DFT results

HSE06 on r²SCAN+rVV10 geometries gives the tetragonal P42/nmc phase of ZrO2 with 3.12% of the O sublattice left vacant without charge compensation (coherent with the polar phase's (111) plane at 0% biaxial strain, in its own energetically preferred orientation, Zr32O62 simulation cell) (remark: the same calculation in r2SCAN+rVV10 missed its lab check) an energy relative to the polar orthorhombic Pca2_1 film of 24.2 meV per formula unit.
DD-PBE0 on HSE06 geometries predicts that a complex of Mg incorporated on the Al sublattice and Mg incorporated on the Al sublattice in w-aluminum nitride (spin-3/2 center with charge +1 and roughly C1 symmetry) has a sum of Al atomic spin populations of -0.02 electrons, a sum of Mg atomic spin populations of 0.09 electrons and a sum of N atomic spin populations of 2.94 electrons.
r²SCAN gives CdS in F-43m (in tension along [100], other stresses relaxed) an E_strain at tensile strain ε = 15% of 60.9 meV per atom, an E_strain at tensile strain ε = 17.5% of 85.6 meV per atom, an E_strain at tensile strain ε = 20% of 115.1 meV per atom and an E_strain at tensile strain ε = 22.5% of 149.6 meV per atom.
ωB97X-D3(BJ) predicts that Ti(NH2)2Cl2 + NH3 → Ti(NH2)3Cl + HCl (gas-phase protonolysis) has a d(Ti–N) of the new bond in the first product of 1.87 Å, a Mayer bond order of the new Ti-N bond in the first product of 1.17, a Hirshfeld partial charge on the Ti atom of the first product of 0.54 e, a length of the newly formed H–Cl bond in the second product of 1.28 Å and a Mayer bond index for the H-Cl bond formed in the second product of 0.99.